First-principles data

Calculations on P2-NaCoO2 (P63/mmc) with HSE06 yield a volume of 9.3 Å³ per atom. Calculations on Au<sub>7</sub>Ni<sub>2</sub> (P-31m) (uniaxially strained by -1.5% along [1-100]) with r2SCAN yield a volume of 16.0 Å³ per atom. With r2SCAN, we obtain for Zr<sub>4</sub>HfAlN<sub>6</sub> (C2/m) a volume of 12.9 Å³ per atom. Calculations on Pu<sub>2</sub>Pt<sub>2</sub>Sn (P4/mbm) with r2SCAN yield a volume of 22.8 Å³ per atom. With GFN1-xTB (tight binding), we obtain for Al2B6N5P3 (P3m1) (+1% uniaxial strain along [1-100]) a volume of 9.7 Å³ per atom. With LDA, we obtain for YSe<sub>2</sub> (P4/nmm) a volume of 21.5 Å³ per atom. With PBEsol, we obtain for Zr<sub>6</sub>B<sub>3</sub>N<sub>2</sub> (C2/m) a volume of 14.4 Å³ per atom. With HSE06, we obtain for AgNaIn2Se4 (I-42m) a volume of 29.3 Å³ per atom. Calculations on Fe<sub>2</sub>ZnSi (P4/mmm) (uniaxially strained by +1.5% along [001]) with PBEsol yield a volume of 11.0 Å³ per atom. With PBEsol, we obtain for Rb<sub>2</sub>PdH<sub>6</sub> (Fm-3m) (+0.5% (001) biaxial strain) a volume of 16.9 Å³ per atom. With r²SCAN+D3(BJ), we obtain for ZrTi<sub>2</sub>SnTe<sub>8</sub> (P2) a volume of 29.8 Å³ per atom. Calculations on VFe<sub>2</sub>Sn<sub>3</sub> (Cmmm) with r2SCAN yield a volume of 19.2 Å³ per atom.